A (211)-oriented surface of Y₄Ge₃ (yttrium germanide) (I4̄3d, No. 220) (terminated by a half-occupied layer of Y, with Y and Ge beneath) was studied in r²SCAN, where its workfunction equals 2.95 eV.
Within r²SCAN, a (100)-oriented surface of Ti₅Se₄ (titanium selenide) (I4/m, No. 87) (Se-terminated, with Ti beneath) is found to have a workfunction of 3.61 eV.